Calculated properties

1. H interstitial near the o-HfO<sub>2</sub>(100)/a-SiO<sub>2</sub> interface, 3.5 Å from interface 1 on the orthorhombic HfO<sub>2</sub> side, q = +1: bonded to 1 O, q = -1: bonded to 3 Hf: DFT (r2SCAN) (remark: one site in one model; a metastable level in HSE06; the H stays a proton, with its electrons on the stack's own atoms; the same calculation in HSE06 missed its lab check) defect charge transition energy (+1/0) above the valence band edge of orthorhombic HfO<sub>2</sub> 4.58 eV, defect charge transition energy (0/-1) above the valence band edge of orthorhombic HfO<sub>2</sub> 1.68 eV